We ran PBEsol on IrSn4 (Ccce) and found that its unit-cell edge length a is 6.312 angstrom, its lattice parameter b is 11.46 angstrom, its c is 6.254 angstrom, its crystal density is 9.794 g/cm^3, its average nearest-neighbor distance is 2.739 angstrom and its avg. distance from Sn to its 9 NNs is 3.100 angstrom.

As measured, TaRu (L1_0, P4/mmm) has a density of 14.83 g/cm³. When intermetallic TaRu (P4/nmm) is calculated with r²SCAN, the unit-cell edge length a is 3.155 angstrom, the c is 6.436 angstrom, the crystal density is 14.62 g/cm^3, the average nearest-neighbor distance is 2.623 angstrom and the avg. distance from Ta to its 14 NNs is 2.934 angstrom.

We ran r²SCAN on intermetallic MgZr2In (P4/mmm) and found that its unit-cell edge length a is 4.428 angstrom, its c is 4.451 angstrom, its crystal density is 6.117 g/cm^3, its average nearest-neighbor distance is 3.131 angstrom and its avg. distance from Zr to its 12 NNs is 3.137 angstrom.

We ran PBEsol on HgP2 (P63/mmc) and found that its unit-cell edge length a is 3.237 angstrom, its crystal density is 6.819 g/cm^3, its average nearest-neighbor distance is 2.578 angstrom and its avg. distance from P to its 3 NNs is 2.249 angstrom.